{"compound": "yttrium monoaluminate perovskite", "system": "element: O, hole: whole", "method": "DFT (r2SCAN)", "first peak position above the first inflection point [eV]": 2.1}
{"compound": "β′-lithium nickel phosphate", "method": "DFT (r2SCAN)", "first peak position above the first inflection point [eV]": 0.4}